With r²SCAN with HSE06 band edges, we obtain for RhPb in contact with ZnO(0001) (remark: this method failed its lab check) an n-type SBH of -0.85 eV and a p-type SBH of 3.35 eV. Calculations on CuZn(110) on TaN-ended TaN(10−11) (tungsten carbide structure) with r²SCAN+rVV10 yield a work of separation (WoS) of 2.37 J m⁻², a work of adhesion (capped at twice the metal surface energy) of 2.37 J m⁻², a wetting angle of 62 ° and an interface distance d_int of 2.22 Å. With r²SCAN+rVV10 with HSE06 band edges, we obtain for the MoTeS/PdS2 vdW heterojunction a conduction band lineup (MoTeS measured from PdS2) of -0.691 eV. With r²SCAN+rVV10, we obtain for Pm-3n W(100) on Fm-3m RbI(100) (remark: this method failed a lab check: work of separation) a work of interfacial separation of 0.88 J m⁻². With DFT (r2SCAN), we obtain for CuZr on amorphous HfO2 (remark: a learned potential made the glass) a vacuum work function of the separated metal slab of 3.363 eV and an unrelaxed W_sep of 3.662 J m⁻². Calculations on monoclinic Al2O3(100) with a LiBr(110) overlayer with r²SCAN+rVV10 with HSE06 band edges yield a valence band lineup (LiBr measured from Al2O3) of 1.14 eV and a conduction band lineup (LiBr measured from Al2O3) of 0.63 eV. Calculations on a crystalline AlTi/a-ZrO2 gate stack, interfacial oxygen 2 nm⁻² with r²SCAN with HSE06 band edges (remark: a learned potential made the glass; doubtful) yield a p-type SBH of 4.105 eV. With r²SCAN+rVV10 with HSE06 band edges, we obtain for MgF2(100) with a LiNbO2(0001) overlayer a valence band lineup (LiNbO2 measured from MgF2) of 9.05 eV and a conduction band lineup (LiNbO2 measured from MgF2) of 1.77 eV. With r²SCAN+rVV10 with HSE06 band edges, we obtain for zinc-blende BN(110) with a Ca3BiN(110) overlayer a valence band lineup (Ca3BiN measured from BN) of 4.33 eV and a conduction band lineup (Ca3BiN measured from BN) of -0.75 eV. Calculations on BaCu2O2(001) with a Mg2NF(001) overlayer with r²SCAN+rVV10 with HSE06 band edges yield a valence band lineup (Mg2NF measured from BaCu2O2) of -0.01 eV and a conduction band lineup (Mg2NF measured from BaCu2O2) of 1.08 eV. With r²SCAN+rVV10, we obtain for PbSe(110) covered by Te(10-10) a work of interfacial separation of 0.39 J m⁻², a shortest interatomic distance across the interface of 3.42 Å and an interface dipole barrier of -0.32 eV. Calculations on a film of Lu(10-10) on RbLaO2(10-14) with r²SCAN+rVV10 with HSE06 band edges (remark: this method failed a lab check: a barrier's change between two metals on one substrate) yield an n-type SBH of 0.72 eV and a p-type SBH of 4.03 eV. With r²SCAN+rVV10, we obtain for Cu2HgGeS4(001) covered by AlInN2(100) [wurtzite (11-20)] a work of interfacial separation of 1.29 J m⁻², a shortest interatomic distance across the interface of 1.89 Å and an interface dipole barrier of -0.11 eV. With r²SCAN with HSE06 band edges, we obtain for SrGe in contact with α-Ga2O3(0001) (remark: this method failed its lab check) an n-type SBH of 0.15 eV and a p-type SBH of 4.47 eV. With a dielectric-dependent hybrid + SOC, we obtain for Ba0.5Pb0.5Zr0.25Ti0.75O3/NaTaO3 on KTaO3(001) a valence band lineup (Ba0.5Pb0.5Zr0.25Ti0.75O3 measured from NaTaO3) of 0.764 eV, a calculated energy gap of Ba0.5Pb0.5Zr0.25Ti0.75O3 of 2.726 eV and a calculated energy gap of NaTaO3 of 4.064 eV. Calculations on WSi2 on Si(110), with segregated Ca with r²SCAN with HSE06 band edges (remark: this method failed its lab check) yield an n-type SBH of 0.26 eV and a p-type SBH of 0.86 eV.